Calculated properties

Formula; Symmetry; Method; Result
Ni2Y3B6; Immm, #71; r2SCAN; net magnetization 0.00 μ_B/atom
PbMoNb6Zr2; P4/mmm, #123; r2SCAN; "calculated density 8.86 g/cm³; energy above the convex hull of competing phases 84 meV atom⁻¹; cohesive energy 5.87 eV/atom; electronic DOS g(EF) 0.94 per eV per atom"